First-principles data

* a-SiO₂ slab with 4.1 surface OH per nm², reaction [C2H3O2]* + HfCp(OMe)3 → OMe* + [C2H3O2]Hf(C5H5)(OMe)2 (HfCp(OMe)3 = (cyclopentadienyl)trimethoxohafnium) at a full inhibitor layer of acetic acid (bound by AcOH + OH* → C2H3O2* + H2O; 3.4 per nm²), less one molecule per cell,, 1.45 nm² cell: r²SCAN+rVV10 (remark: one patch of a glass that a learned potential made; the slab has a lower form) shorter reacting Hf–O bond distance at the saddle point 2.19 Å, longer reacting Hf–O bond distance at the saddle point 2.99 Å, shorter reacting O–Si bond distance at the saddle point 1.74 Å, longer reacting O–Si bond distance at the saddle point 1.81 Å
* gas-phase protolysis IrCp(CO)2 + CH3OH → Ir(CH3O)(CO)2 + CpH: r²SCAN-D4//ωB97X-D3(BJ) (remark: the same calculation in ωB97M-V missed its lab check on transition metals' reaction enthalpies) enthalpy of reaction at 298 K 134.2 kJ mol⁻¹
* elementary step RhCl₃* + B* → RhCl₂* + BCl* on Rh(111): rev-vdW-DF2 (remark: this method puts whole depositions too far uphill) reaction energy for separately adsorbed reactants and products -0.56 eV
* monoclinic ZrO₂, nearest-neighbor Si_Zr–C_O pair, charge +4, at a 3-fold site of O, C1 symmetry, local vibrational mode: the highest of 3, mainly a stretch of O-C: PBEsol at r²SCAN's lattice (remark: its lab check passed, but had no case like this) harmonic frequency 1498 cm^-1